wurtzite ZnO, O self-interstitial, charge +1, spin 1/2, about C1 symmetry, nucleus: Zn with 4 O at 1.91 to 2.07 Å, 2.07 Å from the atom with the most spin, mean of 2 alike | DD-PBE0 on HSE06 geometries (remark: the isotropic part lacks core polarization) | ⁶⁷Zn isotropic hyperfine interaction A$_{iso}$ -7.08 MHz | axial hyperfine parameter b(⁶⁷Zn) (where A∥ = a + 2b) 1.51 MHz